DFT results

Calculations on CdSnBiAs in R3m with r²SCAN+rVV10 yield an average volume per atom of 33 Å3/atom. With r2SCAN, we obtain for Sc2In3 in #83 an average volume per atom of 23 Å3/atom.